Computed values

| crystal | system | theory | remark | result |
|---|---|---|---|---|
| α-cristobalite SiO2(101) with 4.9 Q³ silanols/nm² | Br atom (bonded to Ga; accepting an H bond from O; one of 3 alike) of intact adsorbed GaBr3, coverage 0.61 × 10¹⁴ cm⁻² | HSE06 ΔSCF on r2SCAN+rVV10 geometries | its lab check passed, but had no case like this | E_B(Br 3d5/2) (adsorbate-free surface E_vac = 0, calibrated to one experimental line) 75.20 eV |
| bare (001) surface of C54-TiSi2 | Br atom (bonded to Ti of the surface; one of 2 alike) of reacted Br2 (split into 2 × Br (on Ti)), coverage 0.64 × 10¹⁴ cm⁻² | r2SCAN ΔSCF on r2SCAN+rVV10 geometries | its lab check passed, but had no case like this; the thin slab distorts; the surface is metastable, as it has a lower form; other products may be lower | binding energy of the Br 3d5/2 photoemission line (zero at the Fermi level, calibrated using one measured line) 68.44 eV |
| sphalerite-type ZnS(110) with one H2S for each top-layer Zn, one third of them dissociated into SH and H | Br atom (bonded to Zn of the surface; accepting 2 H bonds from S) of reacted HBr (split into Br (on Zn) and H (on S)), coverage 0.82 × 10¹⁴ cm⁻² | PBEsol ΔSCF on r2SCAN+rVV10 geometries | its lab check passed, but had no case like this; the surface is metastable, as it has a lower form; other products may be lower | E_B(Br 3d5/2) (adsorbate-free surface E_vac = 0, calibrated to one experimental line) 73.34 eV |